With r²SCAN, we obtain for a C interstitial defect in Ta₂Pd₉Ag (space group #123) a binding energy of one added C atom of -2.02 eV, a volume that one added C atom takes up of 9.3 Å³ and a change of the cell's net moment with one C atom added of 0.00 μB. With r²SCAN, we obtain for interstitial C in Fe3Al2Si3 (space group P-1) a binding energy of one added C atom of -3.06 eV, a volume that one added C atom takes up of 13.1 Å³ and a change of the cell's net moment with one C atom added of 2 μB. With r²SCAN+rVV10, we obtain for a C interstitial defect in GaGe₂Sb (space group #122) a binding energy of one added C atom of -3.90 eV, a volume that one added C atom takes up of 17.4 Å³ and a change of the cell's net moment with one C atom added of 0.00 μB. Calculations on a C interstitial defect in o-Ni₄B₃ with r²SCAN yield a binding energy of one added C atom of -2.86 eV, a volume that one added C atom takes up of 8.9 Å³ and a change of the cell's net moment with one C atom added of 0.00 μB. With PBEsol, we obtain for a C interstitial defect in PtB (space group #166) a binding energy of one added C atom of -2.92 eV, a volume that one added C atom takes up of 12.0 Å³ and a change of the cell's net moment with one C atom added of 0.00 μB. Calculations on interstitial C in Sc8C3N (space group R-3m) with r²SCAN yield a binding energy of one added C atom of 1.29 eV, a volume that one added C atom takes up of 0.6 Å³ and a change of the cell's net moment with one C atom added of 0.00 μB. Calculations on a C self-interstitial in Zr₃NbC₄ (space group #166) with r²SCAN yield a binding energy of one added C atom of -3.14 eV, a volume that one added C atom takes up of 9.6 Å³ and a change of the cell's net moment with one C atom added of 0.00 μB. With r²SCAN, we obtain for interstitial C in Hf5Si4 (space group P41212) a binding energy of one added C atom of -0.48 eV, a volume that one added C atom takes up of 7.1 Å³ and a change of the cell's net moment with one C atom added of 0.00 μB. With r²SCAN, we obtain for a C interstitial defect in HfTaN₂ (space group #57) (remark: with one N atom pushed out of its site) a binding energy of one added C atom of -4.09 eV and a volume that one added C atom takes up of 10.7 Å³. With r²SCAN, we obtain for interstitial C in HgZn3O4 (space group Pmn21) a binding energy of one added C atom of -2.51 eV, a volume that one added C atom takes up of 14.9 Å³ and a change of the cell's net moment with one C atom added of 0.00 μB. Calculations on a C interstitial defect in Al₃O₃N (space group #166) with r²SCAN yield a binding energy of one added C atom of -7.13 eV, a volume that one added C atom takes up of 10.5 Å³ and a change of the cell's net moment with one C atom added of 0.00 μB. Calculations on a C interstitial defect in HfSi₂O₆ (space group #15) with r²SCAN (remark: with the framework broken) yield a binding energy of one added C atom of -4.62 eV. With r²SCAN, we obtain for interstitial C in HfTi3N2 (space group Amm2) a binding energy of one added C atom of 0.90 eV, a volume that one added C atom takes up of 3.5 Å³ and a change of the cell's net moment with one C atom added of 0.00 μB. Calculations on a C interstitial defect in Ti₃SiN (space group #63) with r²SCAN yield a binding energy of one added C atom of -1.06 eV, a volume that one added C atom takes up of 6.2 Å³ and a change of the cell's net moment with one C atom added of 0.00 μB. Calculations on interstitial C in Sc5WRu6 (space group Cmmm) with r²SCAN yield a binding energy of one added C atom of -0.25 eV, a volume that one added C atom takes up of 11.1 Å³ and a change of the cell's net moment with one C atom added of 0.00 μB. With r²SCAN, we obtain for a C interstitial defect in Zr₃O (space group #167) a binding energy of one added C atom of 1.52 eV, a volume that one added C atom takes up of 4.2 Å³ and a change of the cell's net moment with one C atom added of 0.00 μB. With r²SCAN, we obtain for a C interstitial defect in CoSi₄ (space group #139) a binding energy of one added C atom of -2.18 eV, a volume that one added C atom takes up of 10.0 Å³ and a change of the cell's net moment with one C atom added of 0.00 μB. With r²SCAN+rVV10, we obtain for a C interstitial defect in In₂Te (space group #164) a binding energy of one added C atom of -3.05 eV, a volume that one added C atom takes up of 9.0 Å³ and a change of the cell's net moment with one C atom added of 0.00 μB. With r²SCAN, we obtain for a C interstitial defect in Mg₂InSbN₄ (space group #31) (remark: with the framework broken) a binding energy of one added C atom of -3.31 eV.